Simulation summary

Si-rich hydrogenated amorphous silicon nitride (a-SiN:H, 13 at.% H, Si52N56H16 supercell), reaction Si-Si + NH3 → Si-NH2 + H-Si of one molecule with one Si-Si bond, one 2.37-Å bond chosen because its product lies low, the Si under attack bonded to 3 N and 1 Si, the departing Si to 3 N and 1 Si at 98°, 98° and 117° to that bond; transition-state theory on r²SCAN+rVV10 (remark: not checked against measurements; the glass is a bond-switching model; other bonds change too; no tunnelling or back reaction); log₁₀ k_eff (effective rate per bond in s⁻¹, equilibrium with 1 bar gas, 400 °C) -18.6; log₁₀ k_eff (effective rate per bond in s⁻¹, equilibrium with 1 bar gas, 900 °C) -8.7
amorphous Ta2O5, reaction Ta-O + CH3OH → Ta-OCH3 + H-O of one molecule with one Ta-O bond, at one 2.11 Å bond picked as typical, with the attacked Ta bonded to 6 O, and the leaving O to 3 Ta at angles of 104° and 127° to the bond; transition-state theory on r²SCAN+rVV10 (remark: not checked against measurements; a learned potential made the glass; other bonds change too; the search is unsure in glasses with a metal; the attacked bond doesn't fully break; includes a lasting rearrangement of the glass; no tunnelling or back reaction); log₁₀ k_eff (effective rate per bond in s⁻¹, equilibrium with 1 bar gas, 400 °C) -12.5; log₁₀ k_eff (effective rate per bond in s⁻¹, equilibrium with 1 bar gas, 900 °C) -5.8
LaAlO3 with an amorphous structure, reaction Al-O + H2S → Al-SH + H-O of one molecule with one Al-O bond, at one 1.73 Å bond chosen for a low-energy saddle point, where the Al under attack has 4 O neighbours and the leaving O has 2 Al and 1 La, its other bonds lying at 114° and 138° to this one; transition-state theory on r²SCAN+rVV10 (remark: not checked against measurements; a learned potential made the glass; other bonds change too; the search is unsure in glasses with a metal; the attacked bond doesn't fully break; includes a lasting rearrangement of the glass; no tunnelling or back reaction); log₁₀ k_eff (effective rate per bond in s⁻¹, equilibrium with 1 bar gas, 400 °C) -4.0; log₁₀ k_eff (effective rate per bond in s⁻¹, equilibrium with 1 bar gas, 900 °C) -0.2